Formula	Space group	Theory	Remark	Energy of mixing from W3MoS8 and W3MoO8 in the Pmm2 structure [meV/atom]
W3MoSO7	Pm	DFT-LDA	doubtful: it includes the strain energy of another functional's geometry	29.44